First-principles data

rearranged form of bare monoclinic HfO2(001), recoil ejection of Hf from the surface, kick along the outward normal to the Hf atom, which has 5 Hf-O bonds to the surface and lies 0.92 Å below the highest atom, 1.06 nm² cell at 0 K, one trajectory after a recoil of 15.09 eV; r2SCAN molecular dynamics (remark: may be off, as the trajectory didn't conserve energy well); max. displacement in the slab as the HfO<sub>2</sub> group gets clear: 0.47 angstrom
amorphous phase of In-Ga-Zn-O with 1:1:2 cation stoichiometry, Zn atom (bonded to 5 O; 3.51 Å from the defect) at an O vacancy holding two H (charge +2; as one H on metal and a hydroxyl; the missing O was bonded to 2 In and 2 Zn; nearest metals Zn at 1.8 Å, In at 2.1 Å, In at 2.4 Å, Zn at 3.0 Å and Ga at 3.4 Å); r2SCAN (remark: such values missed their lab check; a learned potential made the glass); ⁶⁷Zn C_Q: 13.6 MHz; asymmetry parameter η of the electric field gradient tensor: 0.68
Si-Ge bond breaking by OH⁻(aq) in SiGe modeled as a Si(SiH<sub>3</sub>)<sub>2</sub>(OH)-GeH<sub>3</sub> cluster, 3 extra explicit H2O, [etchant] = 1 M, direct route, no adduct; PBE0-D3(BJ)/SMD//B3LYP-D4 (remark: this method missed its lab check); complexation free energy at 25 °C (reactant complex minus separated reactants): -19.1 kJ/mol; G<sub>rel</sub> of the first TS (Si-O forming, Si-Ge breaking) at 25 °C, referenced to the free reactants: 45.3 kJ/mol; ΔG(separated reactants → intermediate) at 25 °C, with the bond cleaved and a new substituent on the central atom: -12.7 kJ/mol; TS2 free energy referenced to the free reactants (H-transfer step, T = 25 °C): 0.4 kJ/mol; Gibbs free energy of the product complex relative to the separated reactants at 25 °C: -64.7 kJ/mol
amorphous SiO2 with 4.1 Si-CH3 per nm², intact adsorbed ZrCl4, coverage 0.69 per nm²; r2SCAN on r2SCAN+rVV10 geometries (remark: one small patch, and a learned potential made the glass; at best metastable, as a reacted form is lower); change in vacuum level on adsorption (after minus before): 1.06 eV
clean (110) facet of W, reaction HfCl4 → HfCl3* + Cl* at a full inhibitor layer of acetic acid (bound by AcOH → C2H3O2* + ½ H2; 7.4 per nm²), 1.48 nm² supercell; rev-vdW-DF2//r2SCAN+rVV10 (remark: not checked against measurements; from a constrained structure, not a true saddle; the inhibitors move aside, over an unknown barrier; the top may be a constrained point on the way into the layer); TS energy relative to separated reactants: 0.98 eV; activation energy from the adsorbed state: 1.78 eV; E<sub>TS</sub>(inhibited) − E<sub>TS</sub>(uninhibited), each at its best site: 3.60 eV
a-InGaZnO<sub>4</sub> at a low density of 5.53 g/cm³, O atom (bonded to 2 In and 1 Ga; 2.53 Å from the defect) at an O vacancy holding one H (charge -1; as H on metal; the missing O was bonded to 1 In and 2 Ga; nearest metals Ga at 1.6 Å, In at 2.1 Å, Ga at 2.5 Å, Zn at 3.4 Å and In at 3.5 Å); LAK on r2SCAN geometries (remark: such values missed their lab check; a learned potential made the glass; metals trap two of the electrons, and in HSE06 such forms are almost never as stable as charge +1; includes a lasting rearrangement of the glass); ¹⁷O NMR quadrupolar coupling parameter C_Q: 3.48 MHz
the gas-phase reaction CdMe → Cd + Me; a collision-limit estimate on CCSD(T)//PBE0-D3(BJ) (remark: not checked against measurements); upper bound on log10(k∞/s⁻¹) at 200 °C: 11.2; upper bound on log10(k∞/s⁻¹) at 300 °C: 11.9; upper bound on log10(k∞/s⁻¹) at 400 °C: 12.4
gas-phase dissociation PH2(iPr) → PH(iPr) + H; ωB97M-V//ωB97X-D3(BJ) (remark: not checked against measurements); D_0: 3.46 eV